Simulation summary

[GW (G0W0 from PBE)] ordered In0.25Ga0.25Al0.5P0.75As0.25 (space group Cm, monoclinic): computed electronic band gap = 1.78 eV
[MACE-MPA-0 (machine-learned potential)] InAlO3 (space group C2/m) (remark: without LO-TO splitting): top zone-centre optical mode = 752 cm^-1
[PET-OMat-S (machine-learned potential)] K8ZnHgP2As2 (space group Pm): average volume per atom = 37.1 A^3/atom
[DFT (PBEsol)] MgZr2TiBi2 (space group Immm), (100) surface, 6.3 Å film: average DOS within approximately ±0.2 eV of the Fermi level = 0.997 states/eV per atom
[DFT (LDA)] cubic Mg2Ge, substitutional Cu on the Mg site, 1 of 32 replaced (remark: doubtful: it includes the strain energy of another functional's geometry): substitution energy E_sub = 1.17 eV
[RPBE] ordered Ba0.5Ca0.5RuO3 (space group Fm-3m, cubic): magnetic moment per atom = 0.33 Bohr magnetons per atom
[MACE-MPA-0 (machine-learned potential)] Li2ZnSi3 (space group P3m1, trigonal): enthalpy of formation = -0.11 eV per atom
[DFT (PBE)] NbMoSSe3 (space group P3m1), As substituting for S, 1 in 4 (remark: doubtful: it includes the strain energy of another functional's geometry): substitution energy E_sub = 2.00 eV